{"compound": "hcp molybdenum", "method": "r2SCAN", "net magnetization [μB per atom]": 0.00}
{"compound": "(121)-oriented monoclinic In2AgNaSe4 surface", "space_group": "P2/c", "method": "r2SCAN+rVV10", "specific surface energy [J/m^2]": 0.46}
{"compound": "hexagonal V3CrN4", "space_group": "P-6m2", "method": "r2SCAN", "electrical resistivity at 300 K [micro-ohm cm]": 13.3}
{"compound": "trigonal Mg2HoS3", "space_group": "P-3m1", "method": "r2SCAN+rVV10", "K0 [GPa]": 89}
{"compound": "cubic AlPd6Ca2", "space_group": "Fm-3m", "method": "phonons alone in r2SCAN, at 300 K", "electron mean free path λ at room temperature (r2SCAN) [nm]": 25.7}
{"compound": "rhombohedral NaSbTeSe", "space_group": "R3m", "method": "r2SCAN+rVV10", "calculated band gap [eV]": 1.10}
{"compound": "rhombohedral GaIrSi6", "space_group": "R-3", "system": "wavelength: 193", "method": "HSE06", "refractive index n at 193 nm from the HSE06 band structure": 1.46, "double refraction at 193 nm calculated from HSE06 hybrid-functional bands": 0.057}
{"compound": "Sr3Si4As", "space_group": "R-3m", "method": "r2SCAN+rVV10", "photon-energy span of the hyperbolic band [eV]": 0.00, "CIELAB chroma": 2, "lightness in CIE L*a*b* colour space": 67, "a*": -2, "colour coordinate b*": -1, "minimum ħω_p over polarizations [eV]": 1.13}
{"compound": "tetragonal ZnAg2SiTe4", "space_group": "I-42m", "system": "temperature: 600, bands: hse06, carriers: holes, doping: 19", "method": "r2SCAN's bands fitted to HSE06's (with spin-orbit coupling)", "band gap used in the calculation (HSE06 with spin-orbit coupling) [eV]": 0.72}
{"compound": "TbPdAs", "space_group": "P63mc", "method": "r2SCAN", "ρ_calc [g cm⁻³]": 9.44, "energy relative to competing phases [meV atom⁻¹]": 11, "density of states at the Fermi level [per eV per atom]": 0.12}
{"compound": "trigonal MgErRbCl6", "space_group": "P312", "method": "HSE06, on the structure from r2SCAN+rVV10, of the electrons alone, at long wavelengths", "Δn (HSE06)": 0.061, "refractive index from the HSE06 hybrid functional": 1.572}
{"compound": "(001)-oriented tetragonal Fe12Tb5Sb7 surface", "space_group": "P4/mmm", "method": "r2SCAN", "specific surface energy [J/m^2]": 0.39}
{"compound": "hexagonal Ta4CN3", "space_group": "P-6m2", "method": "r2SCAN", "K0 [GPa]": 343}
{"compound": "CaY2Se3", "space_group": "P-3m1", "method": "r2SCAN", "minimum over directions of the phonon-limited resistivity ρ at room temperature (r2SCAN, with SOC correction if any) [micro-ohm cm]": 51.85}
{"compound": "orthorhombic GaRaSi5", "space_group": "Pnma", "method": "r2SCAN", "E_f [eV per atom]": -0.14}
{"compound": "TaW4TcS12", "space_group": "Pmmn", "method": "HSE06+D3", "E_f [eV per atom]": -0.95}
{"compound": "trigonal BaB3N3F2", "space_group": "P-3", "method": "HSE06", "calculated band gap [eV]": 5.71}
{"compound": "HBO2", "space_group": "Cc", "system": "(010) surface", "method": "r2SCAN", "E_vac − E_VBM [eV]": 7.73}
{"compound": "columbite-type zinc metavanadate", "method": "Meep, on r2SCAN+U with the gap of HSE06", "wire-grid PER at 193 nm [dB]": 29.3, "wire-grid transmission for the passed polarisation at 193 nm [%]": 28}
{"compound": "Ti2Be3Ge", "space_group": "P63/mmc", "system": "(0001) surface", "method": "r2SCAN", "specific surface energy [J/m^2]": 1.97}
{"compound": "(102)-oriented tetragonal AlCuSi2As4 surface", "space_group": "P-42c", "method": "r2SCAN", "remark": "may be polar", "specific surface energy [J/m^2]": 0.81}
{"compound": "orthorhombic Bi2TlBa2", "space_group": "Immm", "method": "a calculation of the electrons' pair interaction (RPA screening on LDA's bands)", "electron-electron repulsion parameter μ": 0.43}
{"compound": "MgIn2S4", "space_group": "Fd-3m", "system": "wavelength: 355, thickness: 2000, diameter: 50, bias: 3, gap: HSE06, bands: semilocal", "method": "HSE06, with r2SCAN's spin-orbit correction", "calculated energy gap of the photodiode's absorbing layer [eV]": 2.76}
{"compound": "(11-21)-oriented trigonal AlGaOs surface", "space_group": "P3112", "method": "r2SCAN", "specific surface energy [J/m^2]": 1.93}